Computed values

bare Ru(0001) versus amorphous SiO2 with 4.1 OH per nm², initial uptake of (1-ethyl-1,4-cyclohexadiene)(ethylbenzene)ruthenium after the inhibitor butylphosphonic acid (100 Pa; a layer with a one-molecule gap in each cell wherever it stays), precursor at 10 Pa by transition-state theory on optB88-vdW//r2SCAN+rVV10 (no better than guessing on published processes) (remark: r2SCAN+rVV10 missed its lab check on sticking probabilities; first steps on ideal surfaces, not a film's selectivity; one patch of a glass that a learned potential made; the limits are for a further step that takes 1 s or no time; the reference surface relaxed to a lower form; the slab has a lower form; this approach missed its lab check on selectivity; uptake on Ru(0001) may be too low; uptake on SiO2 is rough) → lower limit of the common logarithm of the Ru(0001)-to-SiO2 uptake-rate ratio at 150 °C -47.1, lower limit of the common logarithm of the Ru(0001)-to-SiO2 uptake-rate ratio at 250 °C -27.8, maximum log10 ratio of uptake rates, Ru(0001) over SiO2, at 150 °C (upper bound) -22.8, maximum log10 ratio of uptake rates, Ru(0001) over SiO2, at 250 °C (upper bound) -19.3